| formula | space group | theory | ΔH_f [eV per atom] | lab value |
|---|---|---|---|---|
| SnMgCu₂Te₄ | No. 82 | r2SCAN+rVV10 | -0.35 | - |
| CdCu₂O₄ | No. 88 | r2SCANh | -0.82 | - |
| Cd₂Cs₂S₃ | No. 12 | DFT-HSE06 | -0.99 | - |
| BaTl₂Te₂ | No. 164 | r2SCAN+rVV10 | -1.00 | - |
| Hf3ZrO8 | I-42m | DFT-r2SCAN | -3.74 | - |
| Zr4CN3 | R-3m | DFT-r2SCAN | -1.73 | - |
| β′-MoO₃ | - | r2SCAN+U | -1.90 | MoO3 (Pnma): formation enthalpy -180 kcal/mol |
| SnNbTi₂ | No. 63 | DFT-r2SCAN | -0.36 | - |